Simulation summary

crystal & space group & system & theory & result \\
\hline
1T-stannic selenide & - & - & r²SCAN+rVV10 with HSE06 band edges & p type limit above valence band 0.34 eV; n type limit below conduction band -0.97 eV \\
Ni$_{4}$BaO$_{8}$ & R$\bar{3}$m & (01$\bar{1}$5) face, top layer 2 O, then BaNi$_{2}$, from the bulk band edges & r2SCAN meta-GGA & ionization energy 4.10 eV \\